half-Heusler VRuSb (space group F-43m), compare: mixture / PBEsol against the same mixture relaxed again / energy in PBEsol above the mixture of its competing phases: 81 meV per atom
tetragonal CoHf₂N₂ (space group I4/mmm, No. 139), compare: mixture / PBEsol against the same mixture relaxed again / energy in PBEsol above the mixture of its competing phases: -17 meV per atom
Hf2TiO6 (space group P42/mnm), compare: mixture / PBEsol against the same mixture relaxed again / energy in PBEsol above the mixture of its competing phases: 63 meV per atom